[DFT-PBEsol] Al₂B₃As₃P₂ (Cm, monoclinic): average distance from P to the nearest atom = 1.989 Å, average distance from As to the nearest atom = 2.102 Å